Simulation summary

compound; system; theory; remark; initial-state zinc 1s core-electron binding energy minus its mean value in the film without defects [eV]; Zn 1s BE shift (initial state only, same atom, defective minus pristine) [eV]
amorphous gallium zinc oxide with an atomic Ga:Zn ratio of 1:5; "Zn atom (neighbours O at 1.94 and 2.13 Å; H at 1.70 Å; nearest metal Zn at 2.43 Å; 1.61 Å from the defect) at an O vacancy with one H 2.4 Å away (charge -1; as H on metal; the missing O was bonded to 4 Zn; the metals nearest to the vacant site are Zn at 1.6 Å, Zn at 1.6 Å, Zn at 1.8 Å, Zn at 2.3 Å and Zn at 3.2 Å)"; r2SCAN; "not checked against measurements; a learned potential made the glass; the structure isn't a minimum in HSE06; it may ionize in a larger cell; metals trap two of the electrons, and in HSE06 such forms are almost never as stable as charge +1; without the cell's charged background, about 0.2 eV higher per unit of positive charge; with the core hole its sign may differ"; 0.96; 0.95
amorphous In-Zn oxide (In:Zn = 1:3); "Zn atom (bonded to 4 O; 3.41 Å from the defect) at interstitial H (charge +1; as a hydroxyl; nearest metals Zn at 2.3 Å, Zn at 2.4 Å, Zn at 2.5 Å, Zn at 2.8 Å and In at 3.3 Å)"; r2SCAN; "not checked against measurements; a learned potential made the glass; includes a lasting rearrangement of the glass; without the cell's charged background, about 0.2 eV higher per unit of positive charge; with the core hole its sign may differ"; -0.83; -0.31
amorphous indium zinc oxide with an atomic In:Zn ratio of 1:1; "Zn atom (bonded to 4 O; 3.05 Å from the defect) (the higher in shift of 2 such) at interstitial H (charge +1; as a hydroxyl; nearest metals In at 2.6 Å, In at 2.7 Å, In at 2.8 Å, Zn at 3.0 Å and In at 3.1 Å)"; r2SCAN; "not checked against measurements; a learned potential made the glass; without the cell's charged background, about 0.2 eV higher per unit of positive charge; with the core hole its sign may differ"; 0.14; 0.15
amorphous indium zinc oxide with an atomic In:Zn ratio of 1:2; "Zn atom (bonded to 3 O and 1 H; to 4 O without the defect; 1.94 Å from the defect) at an O vacancy holding one H (charge -1; as H on metal; the missing O was bonded to 4 Zn; nearest metals Zn at 1.7 Å, Zn at 1.7 Å, Zn at 1.9 Å, Zn at 2.3 Å and Zn at 3.2 Å)"; r2SCAN; "not checked against measurements; a learned potential made the glass; it may ionize in a larger cell; metals trap two of the electrons, and in HSE06 such forms are almost never as stable as charge +1; without the cell's charged background, about 0.2 eV higher per unit of positive charge; with the core hole its sign may differ"; 0.65; 0.69
amorphous indium zinc oxide with an atomic In:Zn ratio of 1:5; "Zn atom (with a share of the trapped electrons; neighbours O at 2.00, 2.03 and 2.06 Å; nearest metal Zn at 2.53 Å; 1.88 Å from the defect) at an O vacancy holding one H (charge -1; as H on metal; the missing O was bonded to 4 Zn; nearest metals Zn at 1.7 Å, Zn at 1.8 Å, Zn at 1.9 Å, Zn at 2.1 Å and Zn at 3.2 Å)"; r2SCAN; "not checked against measurements; a learned potential made the glass; it may ionize in a larger cell; metals trap two of the electrons, and in HSE06 such forms are almost never as stable as charge +1; without the cell's charged background, about 0.2 eV higher per unit of positive charge; with the core hole its sign may differ"; 0.65; 0.39
amorphous In-Ga-Zn oxide (In:Ga:Zn = 2:1:3); "Zn atom (bonded to 4 O; to 5 O without the defect; 2.13 Å from the defect) at interstitial H (charge -1; as a hydroxyl; nearest metals Zn at 2.1 Å, Zn at 2.3 Å, Zn at 2.4 Å, In at 2.5 Å and In at 2.7 Å)"; r2SCAN; "not checked against measurements; a learned potential made the glass; the structure isn't a minimum in HSE06; metals trap two of the electrons, and in HSE06 such forms are almost never as stable as charge +1; includes a lasting rearrangement of the glass; without the cell's charged background, about 0.2 eV higher per unit of positive charge; with the core hole its sign may differ"; -0.14; 0.31
amorphous gallium zinc oxide with an atomic Ga:Zn ratio of 1:2; "Zn atom (bonded to 4 O; 1.65 Å from the defect) at an O vacancy (charge +2; the missing O was bonded to 1 Ga and 2 Zn; nearest metals Zn at 1.7 Å, Ga at 2.6 Å, Zn at 3.1 Å, Zn at 3.2 Å and Ga at 3.3 Å)"; r2SCAN; "not checked against measurements; a learned potential made the glass; without the cell's charged background, about 0.2 eV higher per unit of positive charge; with the core hole its sign may differ"; 0.20; 0.28
amorphous gallium zinc oxide with an atomic Ga:Zn ratio of 1:1; "Zn atom (bonded to 4 O; 3.85 Å from the defect) at an O vacancy holding one H (charge -1; as H on metal; the missing O was bonded to 2 Ga and 1 Zn; nearest metals Ga at 1.4 Å, Ga at 2.0 Å, Zn at 2.0 Å, Ga at 3.3 Å and Ga at 3.5 Å)"; r2SCAN; "not checked against measurements; a learned potential made the glass; metals trap two of the electrons; includes a lasting rearrangement of the glass; without the cell's charged background, about 0.2 eV higher per unit of positive charge; with the core hole its sign may differ"; -0.38; 0.04
amorphous InGaZnO_x (In/Ga/Zn molar ratio 1/1/4); "Zn atom (bonded to 4 O; 3.35 Å from the defect) at an O vacancy with one H 2.1 Å away (charge -1; as H on metal; the missing O was bonded to 1 Ga and 2 Zn; the metals nearest to the vacant site are Ga at 1.5 Å, Zn at 1.6 Å, Zn at 1.9 Å, Ga at 3.3 Å and Zn at 3.4 Å)"; r2SCAN; "not checked against measurements; a learned potential made the glass; it may ionize in a larger cell; metals trap two of the electrons, and in HSE06 such forms are almost never as stable as charge +1; without the cell's charged background, about 0.2 eV higher per unit of positive charge; with the core hole its sign may differ"; 0.24; 0.03
amorphous InGaZnO_x (In/Ga/Zn molar ratio 10/1/1); "Zn atom (bonded to 5 O; to 4 O without the defect; 3.51 Å from the defect) at an O vacancy holding one H (charge -1; as H on metal; the missing O was bonded to 2 In and 1 Ga; nearest metals In at 1.6 Å, In at 2.1 Å, Ga at 2.4 Å, Zn at 3.6 Å and In at 3.9 Å)"; r2SCAN; "not checked against measurements; a learned potential made the glass; it may ionize in a larger cell; metals trap two of the electrons, and in HSE06 such forms are almost never as stable as charge +1; without the cell's charged background, about 0.2 eV higher per unit of positive charge; with the core hole its sign may differ"; -0.32; -0.36
melt-quenched amorphous InGaZnO4 (quench rate 3 K/ps); "Zn atom (bonded to 4 O; 2.91 Å from the defect) (the lower in shift of 2 such) at an O vacancy with one H 3.6 Å away (charge -1; as H on metal; the missing O was bonded to 2 In and 1 Zn; the metals nearest to the vacant site are Zn at 1.4 Å, Ga at 1.5 Å, In at 2.4 Å, Zn at 2.9 Å and Zn at 3.5 Å)"; r2SCAN; "not checked against measurements; a learned potential made the glass; metals trap two of the electrons, and in HSE06 such forms are almost never as stable as charge +1; without the cell's charged background, about 0.2 eV higher per unit of positive charge; with the core hole its sign may differ"; 0.33; 0.26
amorphous InGaZnO_x (In/Ga/Zn molar ratio 1/3/6); "Zn atom (bonded to 3 O; to 4 O without the defect; 3.86 Å from the defect) at an O vacancy holding one H (charge +1; as H on metal; the missing O was bonded to 1 Ga and 3 Zn; nearest metals Zn at 1.7 Å, Zn at 2.1 Å, Ga at 2.7 Å, Zn at 2.7 Å and Ga at 3.5 Å)"; r2SCAN; "not checked against measurements; a learned potential made the glass; without the cell's charged background, about 0.2 eV higher per unit of positive charge; with the core hole its sign may differ"; 0.77; 0.39